Computed values

We ran SCAN on monoclinic Fe2NiPt [No. 10] and found that its density of states within about 0.2 eV of the Fermi level is 0.775 states/eV per atom, its mean Fermi velocity is 3.566 10⁵ m/s, its spin polarisation near the Fermi level is -59.51 % and its largest spin moment on one atom is 2.983 μB.